Simulation summary

With r²SCAN, we obtain for a Sr<sub>In</sub> center in cubic indium oxide (Wyckoff 8a site, 6-fold coordinated by O, mean neighbour distance 2.18 Å) (remark: this charge state isn't settled) a shortest Sr–O bond length, q = +2 of 2.30 Å, a displacement of Sr from the lattice site in charge state +2 of 0.89 Å, a shortest Sr–O bond length, q = 0 of 2.39 Å, a displacement of Sr from the lattice site in charge state 0 of 0.04 Å, a shortest Sr–O bond length, q = -1 of 2.42 Å and a displacement of Sr from the lattice site in charge state -1 of 0.00 Å. With r²SCAN, we obtain for a free-standing (100) nanofilm (thickness 1.86 nm) of nickel monoaluminide (space group Pm-3m) (13 atomic planes thick, aluminum outermost on each side) (remark: this method missed its lab check on elements' work functions) a workfunction ϕ of 3.90 eV. Calculations on the band of the N-C stretch of CH2 bonded to C and N (mixed with the N-C stretch of CH3 bonded to N; skeletal bend at Hf bonded to three N and Si; 3 modes per cell) at the reacting site after the step Si-H* + Hf(NEtMe)4 → Si-Hf(NEtMe)3* + HNEtMe on Si(111) slab with a single H atom adsorbed on every top-layer atom (1.2 nm² supercell) with rev-vdW-DF2 (remark: not checked against measurements; the product may have lower forms) yield an IR intensity per cell with the field normal to the surface of 9.6 km/mol. Calculations on a surface O atom (bonded to 2 Zn, and to Hf of the adsorbate; 0.3 Å above the adsorbate-free surface's top heavy atom) beside the adsorbed product of the step Hf(NMe2)4 → Hf(NMe2)3* + NMe2* on clean wurtzite ZnO(10-10) (areal coverage of 0.75 per square nanometer) with r2SCAN+rVV10 (remark: the product may have lower forms) yield a minimum bond distance r<sub>min</sub>(O–Zn) of 2.05 Å, an O-Zn bond length (max) of 2.09 Å and an O–Hf bond length to the adsorbate of 2.03 Å. With r²SCAN, we obtain for yttrium-doped Hf<sub>0.5</sub>Zr<sub>0.5</sub>O<sub>2</sub>, monoclinic P21/c polymorph, 6.25% cation-site substitution, 1.56% of O sites vacant as compensation (epitaxially strained to the (001) plane of the polar phase at 0% biaxial strain, in its own lowest-energy orientation, single Hf<sub>15</sub>Zr<sub>15</sub>Y<sub>2</sub>O<sub>63</sub> SQS) (remark: not checked against measurements) a theoretical band gap (counting any defect levels) of 4.25 eV. Calculations on an ordered monolayer of the alkyne C10H18 (R-C≡CH → RCC* + ½ H2, R = octyl) on unmodified gold (111) (5.49 molecules/nm², 2 per cell) with rev-vdW-DF2 (remark: without the herringbone reconstruction) yield a count of tail torsion angles in the gauche state of 0 per cell, an average number of bonds formed with the substrate of 2.5 per molecule and an average adsorbate–substrate bond length d(C–Au) of 2.24 Å. Calculations on a Zn atom (neighbours O at 1.93, 1.98, 2.07 and 2.14 Å; nearest metal Ga at 3.06 Å; 2.06 Å from the defect) at an O vacancy (charge +2; the missing O was bonded to 1 Ga and 3 Zn; nearest metals Zn at 2.1 Å, Zn at 2.1 Å, Ga at 2.1 Å, Zn at 2.3 Å and Ga at 3.1 Å) in InGaZnO<sub>4</sub> in the amorphous state with r²SCAN (remark: not checked against measurements; a learned potential made the glass; without the cell's charged background, about 0.2 eV higher per unit of positive charge; with the core hole its sign may differ) yield an initial-state Zn 1s core-level shift (CLS) from the mean Zn binding energy in the defect-free film of 0.94 eV and an initial-state chemical shift of the Zn 1s XPS binding energy from the same atom's defect-free value of 0.55 eV. Calculations on a free-standing (010) film of 6 cation layers cut from monoclinic (P21/c) Hf0.5Zr0.5O2 (Hf and Zr in alternate planes, in-plane lattice relaxed, with areas as cut, bare) with r2SCAN+rVV10 (remark: not checked against measurements) yield a mean nearest-neighbor cation–anion distance in cation layer 1 from the face with higher E<sub>vac</sub> of 2.074 Å, a mean nearest-neighbor cation–anion distance in cation layer 2 from the face with higher E<sub>vac</sub> of 2.128 Å, a mean nearest-neighbor cation–anion distance in cation layer 3 from the face with higher E<sub>vac</sub> of 2.123 Å, a mean nearest-neighbor cation–anion distance in cation layer 4 from the face with higher E<sub>vac</sub> of 2.122 Å, a mean nearest-neighbor cation–anion distance in cation layer 5 from the face with higher E<sub>vac</sub> of 2.128 Å and a mean nearest-neighbor cation–anion distance in cation layer 6 from the face with higher E<sub>vac</sub> of 2.077 Å. With r2SCAN+rVV10, we obtain for one CO molecule in amorphous carbon-doped silicon oxide (SiCOH) with a methyl/Si molar ratio of one third (represented by Si<sub>30</sub>C<sub>10</sub>O<sub>55</sub>H<sub>30</sub>) (in the ring of 11 Si and 11 O atoms forming one cell's bottleneck, centred 1.73 Å from the nearest atom of the undisturbed network, closest approach 2.29 Å (O to H)) (remark: not checked against measurements; the glass is a bond-switching model) an E<sub>a</sub> for permeation (highest transition state on the easiest route through the glass vs. the free gas) of 0.51 eV, a diffusion energy barrier ΔE<sub>diff</sub> (top of the easiest pathway through the glass, with the lowest-energy site as zero) of 0.79 eV and a ZPE correction to the permeation barrier of 0.04 eV. Calculations on the elementary step Al(CH<sub>3</sub>)Br<sub>2</sub>* + * → Al(CH<sub>3</sub>)Br* + Br* on Al<sub>3</sub>Ta(110) with Al termination with r2SCAN+rVV10//rev-vdW-DF2 (remark: this method puts whole depositions too far uphill) yield a reaction energy for separately adsorbed reactants and products of 0.43 eV. With r²SCAN, we obtain for an O vacancy (charge +1; the missing O was bonded to 1 Ga and 2 Zn; nearest metals Ga at 1.5 Å, Zn at 2.1 Å, Zn at 2.2 Å, Ga at 2.9 Å and Ga at 3.2 Å) in amorphous Ga-Zn-O with Ga:Zn = 1:1 (remark: not checked against measurements; a learned potential made the glass; this form is never the stable one in HSE06) a standard deviation of the full EPR spectrum due to In, Ga and H hyperfine splittings of 43.4 mT, an rms width of the whole ESR spectrum from In, Ga and H hyperfine coupling with the dominant nucleus omitted of 1.3 mT and an effective fraction of the ~160-atom cell over which the spin is delocalised (participation ratio) of 0.045. With B2GP-PLYP-D3(BJ)//ωB97X-D3(BJ), we obtain for the dissociative attachment process e + RuCl<sub>2</sub> → Cl⁻ + RuCl in the gas phase (remark: not checked against measurements) a thermochemical threshold at 0 K of 0.41 eV. With r²SCAN, we obtain for a Ga atom (bonded to 5 O; 3.79 Å from the defect) at an O vacancy holding two H (charge 0; as two H on metals; the missing O was bonded to 1 In, 1 Ga and 2 Zn; nearest metals Ga at 1.9 Å, Zn at 2.1 Å, Zn at 2.1 Å, In at 2.4 Å and Zn at 3.3 Å) in amorphous In-Ga-Zn-O (In:Ga:Zn = 2:1:3) (remark: such values missed their lab check; a learned potential made the glass) a ⁷¹Ga QCC (C_Q) of 5.7 MHz and an electric-field-gradient (EFG) asymmetry η of 0.34. With r²SCAN, we obtain for an O atom (bonded to 3 Ga and 1 Zn; 2.78 Å from the defect) at an O vacancy (charge +2; the missing O was bonded to 3 Ga; nearest metals Ga at 2.0 Å, Ga at 2.1 Å, Ga at 2.2 Å, Zn at 2.7 Å and Zn at 3.1 Å) in amorphous In-Ga-Zn oxide (In:Ga:Zn = 1:2:1) (remark: not checked against measurements; a learned potential made the glass; without the cell's charged background, about 0.2 eV higher per unit of positive charge; with the core hole its sign may differ) an initial-state O 1s core-level shift (CLS) from the mean O binding energy in the defect-free film of -0.19 eV and an initial-state chemical shift of the O 1s XPS binding energy from the same atom's defect-free value of -0.14 eV. With GGA-PBEsol, we obtain for the band of the S-H stretch of SH bonded to Zn (mixed with the S-H stretch of SH2 bonded to Zn; the higher in wavenumber of 2 such; one mode per cell) on zinc-blende ZnS(110) slab bearing two intact H<sub>2</sub>S, one SH and one H for every three surface Zn atoms (1.2 nm² supercell) a harmonic wavenumber of 2580 cm⁻¹. Calculations on tetragonal (P42/nmc) ZrO2 with Y on 12.5% of the cation sites and compensating vacancies on 3.12% of the O sites, with the dopants filling adjacent cation planes in turn, normal to the polar phase's b axis (stress-free, Zr28Y4O62 cell) with GGA-PBEsol (remark: the same calculation in r2SCAN+rVV10 missed its lab check; the polar phase is strongly distorted) yield an energy above the polar orthorhombic phase (Pca2_1) of -20.8 meV per formula unit. Calculations on an In atom (bonded to 5 O; 3.63 Å from the defect) at an O vacancy holding two H (charge +2; as one H on metal and a hydroxyl; the missing O was bonded to 2 Ga and 1 Zn; nearest metals Ga at 1.7 Å, Zn at 1.9 Å, Ga at 2.5 Å, Ga at 3.1 Å and In at 3.5 Å) in amorphous In-Ga-Zn-O (In:Ga:Zn = 1:3:2) with r²SCAN (remark: such values missed their lab check, which had only other elements; a learned potential made the glass) yield a C_Q(¹¹⁵In) of 235 MHz and an electric-field-gradient (EFG) asymmetry η of 0.79. Calculations on SiCl/Rh(111) (1.01 nm² surface supercell) with rev-vdW-DF2 yield a φ (coverage 1.0 nm⁻²) of 5.44 eV, a mean Bader charge per adsorbate at 1.0 per nm² of 0.79 e, a φ (coverage 3.0 nm⁻²) of 5.32 eV, a mean Bader charge per adsorbate at 3.0 per nm² of 0.81 e, a φ (coverage 4.0 nm⁻²) of 5.21 eV and a mean Bader charge per adsorbate at 4.0 per nm² of 0.82 e. With r2SCAN-D4//ωB97X-D3(BJ), we obtain for the gas-phase dissociation GaMe(SMe) → GaMe + SMe (remark: not checked against measurements) a dissociation energy at 0 K of 1.99 eV. With ωB97M-V//r2SCAN+rVV10, we obtain for the reaction O-H* + MoOF4 → O-MoF4(OH)* on amorphous SiO<sub>2</sub> surface bearing 4.1 OH groups per nm² (1.45 nm² surface unit cell) (remark: not checked against measurements; one patch of a glass that a learned potential made; the slab has a lower form) an adsorbed-product state energy with respect to the isolated reactants of -0.07 eV. Calculations on an adlayer of CH on the Si-terminated (10-12) surface of TaSi<sub>2</sub> (1.53 nm² surface supercell) with RPBE//rev-vdW-DF2 (remark: not checked against measurements) yield a mean energy of formation per adsorbate from CH<sub>4</sub>(g) and H<sub>2</sub>(g) at 0.7 per nm² of 1.11 eV, a mean energy of formation per adsorbate from CH<sub>4</sub>(g) and H<sub>2</sub>(g) at 2.0 per nm² of 1.13 eV, a mean energy of formation per adsorbate from CH<sub>4</sub>(g) and H<sub>2</sub>(g) at 3.9 per nm² of 1.28 eV and a mean energy of formation per adsorbate from CH<sub>4</sub>(g) and H<sub>2</sub>(g) at 5.9 per nm² of 1.43 eV. Calculations on an isolated Ir atom on suspended defect-free single-layer 2H-WSe<sub>2</sub>, strained 6% biaxially in tension (at the lowest-energy site) with r2SCAN+rVV10 yield an out-of-plane distance from the center plane of the sheet of 0.00 Å, an electrons lost by Ir according to Bader charge analysis of -0.20 e, a Hirshfeld magnetic moment of Ir of 0.06 μB, a N↑ − N↓ of 1 μB, a r<sub>min</sub>(Ir–Se) of 2.44 Å and a r<sub>min</sub>(Ir–W) of 2.50 Å. Calculations on the surface reaction CH<sub>2</sub>NH<sub>2</sub>* → CH<sub>2</sub>* + NH<sub>2</sub>* on the Si termination of HfSi(210) indexed with b < c < a with RPBE//rev-vdW-DF2 yield an activation barrier relative to the adsorbed reactant of 0.97 eV. Calculations on Zr-substituted anatase TiO<sub>2</sub> (1 Zr on Ti sites per 16 formula units) (stress-free, space group P-4m2, the ideal anatase cell's axes a ≤ b, single domain at 0 K and fixed strain) with r2SCAN+rVV10 with PBEsol's Born charges and ε∞ (remark: this method missed its lab check) yield an ε<sub>r</sub> along b between E = −1 and +1 MV/cm of 62.5, a field-induced polarization along b at 1 MV/cm of 5.44 μC/cm2 and an energy stored per unit volume in a 1 MV/cm field parallel to b of 2.70 J/cm³.